Calculated properties

Compound, Space group, System, Functional, Remark, Energy relative to the C2 order [meV/atom]
B5P2AsSb2, P1, P1 order with 56% unlike pairs, DFT (LDA), doubtful: it includes the strain energy of another functional's geometry, 7.107
orthorhombic Mg2Sn2PAs3, Amm2, -, DFT-PBEsol, -, 60.53